{"formula": "Ge₄Ni₂PdRu", "sg": "Pm", "case": "-2.25% biaxial strain in the (001) plane", "xc": "PET-OMat-S (machine-learned potential)", "energy relative to the unstrained structure [meV/atom]": 9.505, "mean in-plane stress σ∥ (positive = tensile) [GPa]": -4.662}
{"formula": "BBe₂Cl₂KO₃", "sg": "R32", "xc": "SevenNet-l3i5 (machine-learned potential)", "enthalpy of formation [eV per atom]": -2.38}
{"formula": "β-GaN", "xc": "vdW-DF-cx", "calculated Eg (direct) [eV]": 1.646, "expt.": "band gap = 3.23 eV (zincblende, direct, modulated photoreflectance)"}
{"formula": "MoN₂Zr", "sg": "C2/m", "case": "+1.6% biaxial strain in the (001) plane", "xc": "DFT-PBE", "remark": "doubtful: the average over energy may be far from the value at the Fermi level itself, and can even change the other way", "DOS near EF (about ±0.4 eV) [states/eV per atom]": 0.386}
{"formula": "B2 RuAl", "sg": "Pm-3m", "xc": "DFT-PBE", "DOS near EF (about ±0.2 eV) [states/eV per atom]": 0.820, "mean carrier speed at the Fermi energy [10⁵ m/s]": 5.397}
{"formula": "HfO₆Pb₂Ti", "sg": "P4/mmm", "case": "at 4.5 GPa", "xc": "DFT-PBEsol", "remark": "doubtful", "me* [m₀]": 0.70}
{"formula": "CoNi₂Si₈W", "sg": "P4mm", "xc": "DFT-PBE", "density [g/cm^3]": 5.855, "average nearest-neighbor distance ⟨dNN⟩ [Å]": 2.339, "a [Å]": 3.683, "unit-cell edge length c [Å]": 12.23, "average of the 8 shortest interatomic distances from the W site [Å]": 2.613}
{"formula": "AlGaN₂", "sg": "R3̄m", "xc": "DFT-PBEsol", "density [g/cm^3]": 5.849, "average nearest-neighbor distance ⟨dNN⟩ [Å]": 2.055, "a [Å]": 2.925, "unit-cell edge length c [Å]": 14.33, "average of the 6 shortest interatomic distances from the Al site [Å]": 2.040}
{"formula": "BaHf₂O₆Sr", "sg": "P4/mmm", "xc": "PET-OMat-S (machine-learned potential)", "mean atomic volume [Å³ per atom]": 14.5}
{"formula": "CGaGeV", "sg": "R3m", "xc": "DFT-PBE", "a [Å]": 3.207, "unit-cell edge length c [Å]": 21.02, "density [g/cm^3]": 5.462, "average nearest-neighbor distance ⟨dNN⟩ [Å]": 2.109}
{"formula": "CuAu-I ordered As₂GaIn", "case": "+3% uniaxial strain along [110]", "xc": "PBE+D3(BJ)", "energy relative to the unstrained structure [meV/atom]": 4.129, "uniaxial stress (+ tensile, − compressive) [GPa]": 1.774}
{"formula": "BTaC2", "sg": "P3m1", "xc": "PW91", "remark": "doubtful: it includes the strain energy of another functional's geometry", "enthalpy of formation [eV per atom]": 0.54}
{"formula": "PPbSbZn", "sg": "I2₁2₁2₁", "xc": "DFT-PBEsol", "remark": "doubtful", "DOS near EF (about ±0.2 eV) [states/eV per atom]": 0.128}
{"formula": "Cu2AuIn", "sg": "F-43m", "case": "at 16 GPa", "xc": "DFT-PBEsol", "DOS near EF (about ±0.2 eV) [states/eV per atom]": 0.246, "mean carrier speed at the Fermi energy [10⁵ m/s]": 13.26}
{"formula": "BiMnO₆Sr₂", "sg": "Fm3̄m", "xc": "DFT-PBEsol", "DOS near EF (about ±0.2 eV) [states/eV per atom]": 0.134, "spin polarization near the Fermi level [%]": -8.58, "maximum site-projected spin moment [μB]": 2.835}
{"formula": "Al₄SSe₃", "sg": "P3m1", "xc": "PBE+D3(BJ)", "enthalpy of formation [eV per atom]": -0.71}
{"formula": "AgBiCl₆Cs₂", "sg": "Fm3̄m", "case": "on the lattice of Cs2AgInCl6", "xc": "optB88-vdW", "frequency of the lowest Γ-point optical mode (negative values denote imaginary frequencies) [cm^-1]": -40.43}
{"formula": "WNb2VO8", "sg": "Pm", "xc": "DFT-PBEsol", "net magnetization [Bohr magnetons per atom]": 0.14}
{"formula": "Li₂O₄Se", "sg": "Cmcm", "xc": "DFT-PBEsol", "static εr": 10.8}
{"formula": "Cd₃HgS₅Zn", "sg": "Cm", "xc": "MACE-MPA-0 (machine-learned potential)", "B0 [GPa]": 53}
{"formula": "spinel Ni₃O₄", "case": "+3% biaxial strain in the (001) plane", "xc": "PET-OMat-S (machine-learned potential)", "mean atomic volume [Å³ per atom]": 10.3}
{"formula": "Ge₂S₂SeSn₂Te", "sg": "Pm", "case": "Pm order with 44% unlike pairs", "xc": "MACE-MPA-0 (machine-learned potential)", "mean atomic volume [Å³ per atom]": 27.2}
{"formula": "Fe3Co", "sg": "Imm2", "xc": "WC", "remark": "doubtful", "enthalpy of formation [eV per atom]": 0.09}
{"formula": "alpha-N₄Si₃", "sg": "P31c", "case": "+1.5% shear strain between [1-100] and [0001]", "xc": "DFT-PBE", "average nearest-neighbor distance ⟨dNN⟩ [Å]": 1.739, "distance from silicon to the closest atom in its first coordination shell [Å]": 1.729, "longest Si bond length in the first coordination shell [Å]": 1.764}
{"formula": "Fe₂Mn₂Ni₃Pd", "sg": "Pmmm", "case": "+1.5% uniaxial strain along [010], other dimensions held", "xc": "AM05", "DOS near EF (about ±0.2 eV) [states/eV per atom]": 1.074, "spin polarization near the Fermi level [%]": -52.18, "maximum site-projected spin moment [μB]": 3.286}
{"formula": "Ge₃N₈Si₃", "sg": "P6̄", "case": "+1.5% biaxial strain in the (0001) plane, other dimensions held", "xc": "DFT-PBE", "energy relative to the unstrained structure [meV/atom]": 7.563, "mean in-plane stress σ∥ (positive = tensile) [GPa]": 7.000}
{"formula": "C₂Ca", "sg": "R3̄m", "xc": "PET-MAD-S 1.6 (machine-learned potential)", "enthalpy of formation [eV per atom]": -0.16, "expt.": "C2Ca (I4/mmm): formation enthalpy = -62.7 kJ/mol (298 K)"}
{"formula": "Ga₂Ge₂Te₅", "sg": "P3̄m1", "case": "-1.6% biaxial strain in the (0001) plane", "xc": "rev-vdW-DF2", "mean in-plane stress σ∥ (positive = tensile) [GPa]": -1.371}
{"formula": "AlNbO₈Si₂", "sg": "I4̄m2", "xc": "DFT (r2SCAN)", "orientationally averaged effective hole mass (harmonic average) [m₀]": 1.844}
{"formula": "BiGa₄Sb₃", "sg": "Pm", "xc": "r²SCAN+D4", "calculated VBM–CBM gap [eV]": 0.00}
{"formula": "C₂Ge₂Si", "sg": "R3m", "xc": "DFT-PBEsol", "DOS near EF (about ±0.2 eV) [states/eV per atom]": 0.252}
{"formula": "O₈P₂Ra₂Sr", "sg": "R3̄m", "xc": "PET-MAD-S 1.6 (machine-learned potential)", "stiffness matrix element C44 [GPa]": 26.65, "ν (Hill average)": 0.353, "aggregate compressional wave velocity VP [km s⁻¹]": 4.048, "shear sound speed (polycrystalline) [km s⁻¹]": 1.932, "elastic Debye temperature θD [K]": 261.1}